* OH adsorbed on amorphous SiO2 with 4.1 Si-CH3 per nm², coverage 0.69 per nm², reacted: its O on 1 Si, CH3 came loose from the slab, and in the surface 1 Si-C bond opened: r2SCAN+rVV10 (remark: not checked against measurements; one small patch, and a learned potential made the glass; other products may be lower) energy change on reactive adsorption of the gas-phase molecule (negative if exothermic) -2.52 eV